First-principles data

Within DFT-PBEsol, In2Zn2MgO6 (R3m) is found to have a hole conductivity effective mass (directional harmonic mean) of 0.711 mₑ, a G_Hill of 46.05 GPa, an isotropic Young's modulus in the Voigt–Reuss–Hill (VRH) scheme of 124.2 GPa, a single-crystal elastic constant C11 of 215.3 GPa and a single-crystal elastic constant C12 of 137.0 GPa.
Zn2NaKP2 (P4mm) was studied in DFT-PBEsol (remark: doubtful), where its hole conductivity effective mass (directional harmonic mean) equals 0.477 mₑ.
NbCrBa2O6 (Fm-3m) was studied in HISS (remark: not the ground state), where its hole conductivity effective mass (directional harmonic mean) equals 3.116 mₑ and its largest on-site spin moment equals 2.626 Bohr magnetons.
Within DFT (LDA), AuSr2N (R-3m) (remark: doubtful) is found to have a hole conductivity effective mass (directional harmonic mean) of 1.117 mₑ.
Within DFT (r2SCAN), AuLi2I (Fm-3m) is found to have a hole conductivity effective mass (directional harmonic mean) of 0.144 mₑ.
Within DFT (r2SCAN), AlScBi2O6 (R3) (remark: doubtful) is found to have a hole conductivity effective mass (directional harmonic mean) of 2.499 mₑ.
Within DFT (LDA), zinc metaborate (ZnB2O4) (C2/c) is found to have a hole conductivity effective mass (directional harmonic mean) of 2.172 mₑ.
V2HfSrO8 (C2/m) was studied in BLYP+U, where its hole conductivity effective mass (directional harmonic mean) equals 2.296 mₑ.
Within DFT (r2SCAN), ScYSe2O6F2 (Pm) (remark: doubtful) is found to have a hole conductivity effective mass (directional harmonic mean) of 2.000 mₑ.
AuSr2O2Br (R-3m) was studied in hybrid DFT (HSE06) (remark: doubtful), where its hole conductivity effective mass (directional harmonic mean) equals 6.105 mₑ.
CaBaH2N2 (I4_1md) was studied in DFT (r2SCAN) (remark: doubtful), where its hole conductivity effective mass (directional harmonic mean) equals 0.900 mₑ.
Within r²SCAN+SOC, RbCsGeF4Br2 (I-4m2) is found to have a hole conductivity effective mass (directional harmonic mean) of 2.991 mₑ and an energy of mixing ΔE_mix (reference states: Rb2GeF4Br2 and Cs2GeF4Br2, both in space group I4/mmm) of 5.581 meV per atom.
Within r²SCAN-L, PtAgNaF6 (P312) (remark: doubtful) is found to have a hole conductivity effective mass (directional harmonic mean) of 6.701 mₑ.
Within DFT (r2SCAN), Au2AgCsSe2 (C2/m) is found to have a hole conductivity effective mass (directional harmonic mean) of 0.493 mₑ.
Pb3CdSTe3 (R3m) was studied in DFT (r2SCAN), where its hole conductivity effective mass (directional harmonic mean) equals 0.311 mₑ.
Sr2MgSb2 (Cmc21) was studied in AM05, where its hole conductivity effective mass (directional harmonic mean) equals 0.607 mₑ, its G_Hill equals 19.58 GPa, its isotropic Young's modulus in the Voigt–Reuss–Hill (VRH) scheme equals 49.03 GPa, its isotropic Poisson ratio (VRH) equals 0.252 and its longitudinal sound speed in the polycrystalline material equals 3.675 km/s.